Calculated properties

RPBE predicts that Si DB with N_2O backbonding near the Si₂N₂O/Si(001) interface (3.4 Å into the amorphous Si2N2O from interface 2, total charge 0, reaction: Si-H + HF → Si-F + H2) (remark: one path at one site in one model; the reactants have a lower arrangement; not checked against measurements) has an energy of the initial state relative to the neutral passivated site alone and HF in the gas of 0.71 eV.